With r2SCAN+rVV10, we obtain for an unsupported (-111) nanosheet comprising 6 cationic layers of m-ZrO2 (P21/c) (bare, doped with 1 Ba for Zr and 1 O vacancy per 44 Å² cell, dopants in the middle layers) (remark: not checked against measurements) a solution energy per Ba, taking up rock-salt BaO and giving off monoclinic ZrO2 of 1.789 eV per Ba and an absolute difference in vacuum-level step between the doped and undoped films of 0.25 eV.

Calculations on an unsupported (001) nanosheet comprising 6 cationic layers of m-Hf0.5Zr0.5O2 (P21/c) (Hf and Zr in alternate planes, 2×1 cell, bare, doped with 1 Ba for Hf and 1 O vacancy per 53 Å² cell, dopants in the outermost cation layer at the face with the lower vacuum level before doping) with r2SCAN+rVV10 (remark: not checked against measurements; includes a lasting rearrangement of the host) yield a solution energy per Ba, taking up rock-salt BaO and giving off monoclinic HfO2 of -1.821 eV per Ba and a ΔE_vac(doped) − ΔE_vac(undoped), both taken as the originally higher-E_vac face minus the originally lower one of 1.78 eV.

Calculations on a freestanding (110)-oriented rutile TiO2 (P42/mnm) film 6 cation layers thick (2×1 cell, bare, doped with 1 Ba for Ti and 1 O vacancy per 38 Å² cell, dopants in the middle layers) with one-shot HSE06 on r2SCAN+rVV10 orbitals and geometries (remark: not checked against measurements) yield a solution energy (taking up rock-salt BaO and giving off rutile TiO2) of 1.024 eV per Ba.